alpha-GeTe in R3m, #160, gap: own, wavelength: 248, period: 100, width: 30, height: 150
functional: r2SCAN+D4, with independent particles
refractive index n of the film at 248 nm: 1.13
film k at 248 nm: 2.26

SrAgAs in P63/mmc, #194, gap: own, wavelength: 248, period: 100, width: 30, height: 150
functional: r2SCAN with the gap of ABINIT's r2SCAN, with independent particles
refractive index n of the film at 248 nm: 1.76
film k at 248 nm: 1.92

Cu2TiTe3 in C2/m, #12, gap: HSE06, wavelength: 248, period: 100, width: 30, height: 200
functional: r2SCAN+rVV10, with independent particles
refractive index n of the film at 248 nm: 2.52
film k at 248 nm: 1.66

Ni5ZrO4(BO3)2 in Pnma, #62, gap: HSE06, wavelength: 248, period: 100, width: 30, height: 150
functional: r2SCAN+U with the gap of HSE06, with independent particles
refractive index n of the film at 248 nm: 2.39
film k at 248 nm: 0.06